{"formula": "PtO2F", "sg": "C2221, orthorhombic", "xc": "r2SCAN meta-GGA", "formation energy [eV per atom]": -0.39}
{"formula": "AlNi2Cr", "sg": "Pm-3m, cubic", "xc": "MS-PBEl", "remark": "not the ground state", "density of states within about 0.4 eV of the Fermi level [states/eV per atom]": 0.785, "spin polarisation near the Fermi level [%]": 10.31, "largest spin moment on one atom [μB]": 2.545}
{"formula": "Pt5Se6Te4", "sg": "P-3m1", "xc": "rev-vdW-DF2", "calculated band gap [eV]": 0.00}
{"formula": "Ni2TaMg", "sg": "P4/mmm, tetragonal", "xc": "HSEsol", "lowest optical phonon at the zone centre (negative if imaginary) [cm⁻¹]": 141.2}
{"formula": "TlHF2", "sg": "P63/mmc, hexagonal", "xc": "r2SCAN meta-GGA", "calculated band gap [eV]": 3.90}
{"formula": "ordered Sn0.5Ge0.5Se", "sg": "R-3m, rhombohedral", "case": "+3% [11-20] uniaxial strain", "xc": "mBEEF", "energy relative to the unstrained cell [meV/atom]": 4.434, "uniaxial stress, positive in tension [GPa]": 2.179}
{"formula": "GaCoF6", "sg": "R-3", "xc": "PET-OMat-S (machine-learned potential)", "lowest optical phonon at the zone centre (negative if imaginary) [cm⁻¹]": 114.4}
{"formula": "Cu5Rh", "sg": "C2/m, monoclinic", "xc": "TM", "remark": "doubtful: it includes the strain energy of another functional's geometry", "formation energy [eV per atom]": 0.02}
{"formula": "CuNbSe3", "sg": "R-3", "xc": "r2SCAN meta-GGA", "density of states within about 0.2 eV of the Fermi level [states/eV per atom]": 0.281}
{"formula": "InPd2Zn", "sg": "P4/mmm, tetragonal", "xc": "DFT (PBEsol)", "density [g/cm³]": 10.58, "mean distance to the nearest neighbour [Å]": 2.678, "lattice constant a [Å]": 3.036, "lattice constant c [Å]": 6.695, "shortest distance from Pd to another atom [Å]": 2.631}
{"formula": "Cs2SiS3", "sg": "C2/m, monoclinic", "case": "+2% [100] uniaxial strain", "xc": "DFT (PBEsol)", "mean electron effective mass [electron masses]": 1.38}
{"formula": "AlCo3W2", "sg": "P4/mmm, tetragonal", "xc": "DFT-LDA", "remark": "doubtful: it includes the strain energy of another functional's geometry", "formation energy [eV per atom]": -0.25}